Computed values

At the GGA-PBEsol level, Zr3NbC4 (Pm-3m) (remark: doubtful) shows a DOS within ~0.4 eV of EF of 0.242 states/eV per atom.
At the GGA-PBEsol level, Be2Ge (Fm-3m) shows a DOS within ~0.2 eV of EF of 0.091 states/eV per atom, a Voigt–Reuss–Hill shear modulus of 51.84 GPa, an E_Hill of 132.2 GPa, an elastic constant C11 of 141.8 GPa, an elastic constant C12 of 76.40 GPa and an elastic constant C44 of 70.64 GPa.